DFT results

Compound; System; Functional; Ir self-force constant along the softest principal axis [eV/Å²]; on-site IFC of Ir (intermediate axis) [eV/Å²]; on-site force constant of Ir along the stiffest direction [eV/Å²]
4H-SiC; Ir-for-C substitution (Ir_C), 4H, C k site, -1 charge state, off-center Ir; r2SCAN meta-GGA; 25.3; 25.8; 32.3